DFT results

rev-vdW-DF2//r²SCAN+rVV10 gives the reaction [C2H3O2]* + Mo(NtBu)2(NMe2)2 → NMe2* + [C2H3O2]Mo(NtBu)2(NMe2) (Mo(NtBu)2(NMe2)2 = bis(tert-butylimido)bis(dimethylamido)molybdenum) at a full inhibitor layer of acetic acid (bound by AcOH + OH* → C2H3O2* + H2O; 3.4 per nm²), less one molecule per cell, on a-SiO2 slab with 4.1 surface OH per nm² (simulation cell cross-section 1.45 nm²) (remark: not checked against measurements; an unconfirmed saddle; one patch of a glass that a learned potential made; the slab has a lower form) a transition-state energy relative to the separated reactants of 0.14 eV and an activation barrier relative to the adsorbed state of 0.95 eV.